r2SCAN with HSE06 band edges gives NiGe on a Si (111) substrate an electron barrier of 0.48 eV and a hole barrier of 0.64 eV.
r2SCAN+rVV10 with HSE06 band edges gives F-43m SiGe (110) with a Fm-3m Rh (110) overlayer (remark: this method failed a lab check: a barrier's change between two metals on one substrate) an electron barrier of 0.74 eV and a hole barrier of 0.27 eV.
r2SCAN with HSE06 band edges gives TiNi on a Ga₂AsSb (001) substrate (remark: this method failed its lab check) an electron barrier of 0.13 eV and a hole barrier of 0.28 eV.
r2SCAN+rVV10 with HSE06 band edges predicts that the CaMoO₄ (001)/Ga (010) interface has an electron barrier of 0.53 eV.